Calculated properties

When thermal ALD of Mo on Mo(110) from MoH2(EtCp)2, then H2O2 (doses: 10 Pa for 2 s then 100 Pa for 10 s, with 5 s purges) is calculated with a mean-field microkinetic model on RPBE//rev-vdW-DF2 (worse than guessing on published processes) (remark: this model missed its lab check; the precursor already loosens a ligand as it lands; the model has no sink for the precursor's carbon, so any that stays limits growth; saturation is unsure, as dense layers rebuild the surface; no growth of Mo, with solid Mo4O11 favoured; that may be false, as this functional puts deposition too far uphill; the precursor alone deposits more if its residues can form a compound), the net number of Mo atoms deposited per unit area per cycle at 300 °C is 0.00 atoms/nm².

We ran a mean-field microkinetic model on RPBE//rev-vdW-DF2 (worse than guessing on published processes) on thermal atomic layer deposition of MoSi2 on the Si-terminated (10-11) surface of hexagonal MoSi2 using MoBr4 followed by SiH3CH3 (doses: 10 Pa for 2 s then 100 Pa for 10 s, with 5 s purges) (remark: this model missed its lab check; growth from the precursor alone may be false; some by-products' volatility is assumed; saturation is unsure, as dense layers rebuild the surface; no growth of MoSi2; that may be false, as this functional puts deposition too far uphill; not yet steady) and found that its net number of Mo atoms deposited per unit area per cycle at 200 °C is 0.00 atoms/nm² and its net number of Si atoms deposited per unit area per cycle at 200 °C is 0.00 atoms/nm².

We ran a mean-field microkinetic model on optB88-vdW//rev-vdW-DF2 (worse than guessing on published processes) on the thermal ALD cycle MoI4 → purge → Si2Cl6 → purge → H2 → purge for Mo5Si3 on the Si-terminated (110) surface of Mo5Si3 (doses: 10 Pa for 2 s then 100 Pa for 10 s then 100 Pa for 10 s, with 5 s purges) (remark: this model missed its lab check; growth from the precursor alone may be false; no growth of Mo5Si3; that may be false, as this functional puts deposition too far uphill) and found that its net number of Mo atoms deposited per unit area per cycle at 100 °C is 0.00 atoms/nm², its net number of Si atoms deposited per unit area per cycle at 100 °C is 0.00 atoms/nm², its net number of Mo atoms deposited per unit area per cycle at 200 °C is 0.00 atoms/nm², its net number of Si atoms deposited per unit area per cycle at 200 °C is 0.00 atoms/nm², its net number of Mo atoms deposited per unit area per cycle at 300 °C is 0.00 atoms/nm² and its net number of Si atoms deposited per unit area per cycle at 300 °C is 0.00 atoms/nm².